Computed values

Task: estimate the RPBE result for Ti₃GeAs₄O₂ in #1 (remark: doubtful: it includes the strain energy of another functional's geometry).
Answer: ΔH_mix relative to Ge₂As₂O (Cmc21) and Ti₂As₂O (Cmc21) 88.28 meV per atom